Q: What does HSE06+D3(BJ) give for substitutional Sn on the Ta site (site 1 of 2) in 4Hc-tantalum(IV) selenide (on 1 of 12 sublattice sites)?
A: The density of states within about 0.4 eV of the Fermi level is 0.530 states/eV per atom.

Task: estimate the HSE result for substitutional Cl on the O site (site 2 of 2) in Y3VO6 (space group R-3) (on 1 of 24 sublattice sites) (remark: doubtful).
Answer: theoretical widest gap near the Fermi level 1.512 eV

Task: estimate the GGA-PBEsol result for substitutional Sn on the As site (site 2 of 3) in In6PAs5 (space group R3) (on 1 of 20 sublattice sites) (remark: doubtful).
Answer: substitution energy 1.4 eV

Task: estimate the r²SCAN result for Fr2Na3Br5 (space group C2/m).
Answer: theoretical widest gap near the Fermi level 4.386 eV and theoretical gap between filled and empty levels 4.386 eV

Task: estimate the WC result for substitutional P on the Si site in a sheet of SiC (carborundum) (2.78% P doping).
Answer: ionization potential 3.1 eV

Task: estimate the HSE result for the (100) surface plane of Sr2Mn3As2O2 (space group I4/mmm) (5.8 Å thin film).
Answer: theoretical band gap 0.0 eV

Task: estimate the r²SCAN result for a neutral Ta vacancy (site 2 of 2) in Ta3NbCo12 (space group P-6m2) (48-atom cell).
Answer: density of states within about 0.4 eV of the Fermi level 0.792 states/eV per atom, spin polarisation near the Fermi level -60.03 %, net spin moment of the cell 27.2 μB and largest spin moment on one atom 1.325 μB

Q: What does GGA-PBEsol give for the (10-11) surface plane of ScFe6Ge6 (space group P6/mmm) (7.5 Å thin film) (remark: not the ground state)?
A: The work function is 4.7 eV.

Task: estimate the MS-PBEl result for substitutional Mo on the Cu site in infinite-layer CaCuO2 (on 1 of 8 sublattice sites).
Answer: density of states within about 0.4 eV of the Fermi level 0.252 states/eV per atom

Q: What does r²SCAN give for neutral antisite In on the Ni sublattice (next to 8 Ni and 4 V) in VNi6In (space group P4/mmm) (periodic cell with 32 atoms)?
A: The density of states within about 0.4 eV of the Fermi level is 0.772 states/eV per atom.

Q: What does r²SCAN give for a neutral missing Ge atom in a sheet of Ge6SnSe8 (periodic cell with 30 atoms)?
A: The ionization potential is 5.5 eV.

Q: What does r²SCAN give for substitutional O on the N site in Co3CdN (space group Pm-3m) (on 1 of 7 sublattice sites) (remark: doubtful: the cells may differ in a second way, such as a distortion that only some of them made, so their differences needn't come from the stated change)?
A: The substitution energy is -0.6 eV.

Task: estimate the DFT-LDA result for the (11-20) surface of BaPdP (space group P-6m2) (10.4 Å film).
Answer: work function 3.4 eV

Q: What does PET-OMat-S (machine-learned potential) give for a neutral missing Mg atom (site 1 of 2) in MgZnSiO4 (space group C2/m) (28-site supercell, all Δμ = 0 relative to the elemental phases)?
A: The defect formation energy is 8.1 eV.

Q: What does r²SCAN give for Pb2SnS2Te (space group P-3m1)?
A: The theoretical widest gap near the Fermi level is 0.433 eV and the theoretical gap between filled and empty levels is 0.433 eV.

Task: estimate the r²SCAN result for Mn2IrN (space group P-6m2) (remark: doubtful: a missing or small moment may come from starting with too little spin, or none).
Answer: mean distance to the nearest neighbour 2.113 Å and shortest distance between two atoms 1.955 Å

Q: What does SevenNet-0 (machine-learned potential) give for SrPtCuAl5 (space group Imm2)?
A: The lowest optical phonon at the zone centre (negative if imaginary) is 57.18 cm⁻¹.

Q: What does r²SCAN give for LiSrBi (space group P4/nmm)?
A: The bulk modulus is 32 GPa.

Q: What does r²SCAN-L give for substitutional Cd on the In site in Cu2TlInS4 (space group I-4) (on 1 of 4 sublattice sites)?
A: The substitution energy is 0.3 eV.

Q: What does HSE give for the (001) surface plane of Co8Al (space group I4/mmm) (3.5 Å thin film) (remark: doubtful: it includes the strain energy of another functional's geometry)?
A: The surface energy is 1.8 J/m².

Task: estimate the MS-PBEl result for Ba6GaSb2 (space group P-62m).
Answer: density of states within about 0.4 eV of the Fermi level 0.934 states/eV per atom

Task: estimate the r²SCAN result for substitutional Cd on the Mg site in Ba2MgBiO6 (space group Fm-3m) (on 1 of 4 sublattice sites) (remark: doubtful: two programs disagree under PBEsol).
Answer: substitution energy 4.0 eV

Task: estimate the HLE17 result for substitutional Zr on the Ta site in Ca2Ta2O7 (calcium pyrotantalate) (space group C2/m) (on 1 of 6 sublattice sites).
Answer: theoretical widest gap near the Fermi level 4.122 eV and theoretical gap between filled and empty levels 0.541 eV

Task: estimate the TPSSh result for a neutral H interstitial in CoTcCl6 (space group P-31m) (24-atom cell) (remark: doubtful).
Answer: theoretical widest gap near the Fermi level 0.741 eV, theoretical gap between filled and empty levels 0.741 eV and net spin moment of the cell 1 μB

Task: estimate the HSE result for the (11-20) surface plane of PdNiIn3 (space group P-3m1) (4.4 Å thin film) (remark: doubtful: it includes the strain energy of another functional's geometry).
Answer: surface energy 1.0 J/m²

Task: estimate the MACE-MPA-0 (machine-learned potential) result for Li2RuBr6 (space group P-31m) (remark: doubtful: it includes the strain energy of another functional's geometry).
Answer: energy of formation -1.0 eV per atom

Task: estimate the MS2 result for Sc4P3Se (space group Pm-3m).
Answer: density of states within about 0.4 eV of the Fermi level 0.219 states/eV per atom

Q: What does r²SCAN give for substitutional Li on the Zn site in ZnInSn (space group F-43m) (on 1 of 8 sublattice sites)?
A: The substitution energy is -0.8 eV.

Task: estimate the GGA-PBEsol result for neutral antisite Au on the Cd sublattice in RbAuCdS2 (space group Pcca) (40-site supercell, all Δμ = 0 relative to the elemental phases).
Answer: defect formation energy 1.8 eV

Task: estimate the r²SCAN+D3(BJ) result for Sr substituting for K in K2Sc2As2O (space group I4/mmm) (1 in 10).
Answer: theoretical widest gap near the Fermi level 0.265 eV and theoretical gap between filled and empty levels 0.000 eV

Q: What does r²SCAN give for CoCu5 (space group Pm)?
A: The lattice constant a is 2.468 Å, the lattice constant b is 4.183 Å, the lattice constant c is 6.748 Å, the density is 9.131 g/cm³, the mean distance to the nearest neighbour is 2.468 Å and the mean distance from Co to its 12 nearest neighbours is 2.526 Å.

Q: What does r²SCAN+D3(BJ) give for O substituting for Cl (site 3 of 3) in TiN3Cl3 (space group P-1) (8.33% O)?
A: The net spin moment of the cell is 1 μB and the largest spin moment on one atom is 0.487 μB.